{"formula": "fluorite calcium fluoride", "case": "interstitial Hf (Hf_i), in the lowest-lying minimum on its diffusion path", "xc": "r2SCAN", "remark": "a rival form or path lies close; not checked against measurements", "relaxation volume in charge state +2 with the Fermi level at the valence band maximum [Å³]": 22.9, "trace of the relaxation volume tensor for q = +2, E_F at the CBM [Å³]": 44.4}